Computed values

When the band of the torsion of OH bonded to Hf (one mode per cell) at the reacting site before the step Hf-O-H* + ZrCl4 → Hf-O-ZrCl3* + HCl (earlier: HfCl4 binds at O-H and loses Cl as HCl, then H2O replaces the grafted group's Cl with OH, releasing HCl (three times)) on α-cristobalite SiO2(101) with 4.9 single silanols per nm² (1.6 nm² cell) is calculated with PBEsol (remark: not checked against measurements; less sure, as it couples to atoms that were held; rough, from few k-points), the in-plane IR intensity per cell (x + y) is 10 km/mol.